First-principles data

We ran transition-state theory on rev-vdW-DF2//r2SCAN+rVV10 on the reaction O-H* + HfCl4 → O-HfCl3* + HCl at a full inhibitor layer of methanethiol (bound by MeSH + OH* → CH3S* + H2O; 3.3 per nm²), less one molecule per cell, on amorphous HfO2 with 6.7 OH per nm² (1.19 nm² cell, gas at 10 Pa) (remark: not checked against measurements; from a constrained structure, not a true saddle; one patch of a glass that a learned potential made; with estimated vibrations) and found that its log10(r_net / s⁻¹) per site at 150 °C, competing reactions neglected is 1.7, its log10(r_net / s⁻¹) per site at 250 °C, competing reactions neglected is 2.2 and its log10(r_net / s⁻¹) per site at 350 °C, competing reactions neglected is 1.7.